{"formula": "Al4PdSi", "sg": "R-3m", "xc": "r2SCAN meta-GGA", "energy of formation [eV per atom]": -0.31}
{"formula": "SrPb3S4", "sg": "Pm-3m", "xc": "r2SCAN+rVV10", "energy of formation [eV per atom]": -1.13}
{"formula": "InOSc3", "sg": "Pm-3m", "xc": "r2SCAN+rVV10", "energy of formation [eV per atom]": -1.65}
{"formula": "Cu2HgS4Si", "sg": "I-42m", "xc": "r2SCAN+rVV10", "energy of formation [eV per atom]": -0.50}
{"formula": "HgTe3Zn2", "sg": "Imm2", "xc": "HSE06+D3", "energy of formation [eV per atom]": -0.41}
{"formula": "chalcopyrite CuGaSe2", "sg": "I-42d", "xc": "r2SCAN+rVV10", "energy of formation [eV per atom]": -0.56, "expt.": "formation enthalpy -316.6 kJ/mol"}
{"formula": "HfIn", "sg": "P4/mmm", "xc": "r2SCAN meta-GGA", "energy of formation [eV per atom]": -0.26}
{"formula": "Ca5ZnO6", "sg": "C2/m", "xc": "HSE06 hybrid DFT", "energy of formation [eV per atom]": -2.70}
{"formula": "Bi7AlGe8Te20", "sg": "P3m1", "xc": "r2SCAN+D4", "energy of formation [eV per atom]": -0.16}
{"formula": "Cu2HgSe3", "sg": "Cc", "xc": "r2SCAN+rVV10", "energy of formation [eV per atom]": -0.17}
{"formula": "A15 PdV3", "xc": "r2SCAN meta-GGA", "energy of formation [eV per atom]": -0.16}
{"formula": "Ca4Cd3Pb", "sg": "Im-3m", "xc": "r2SCAN+rVV10", "energy of formation [eV per atom]": -0.49}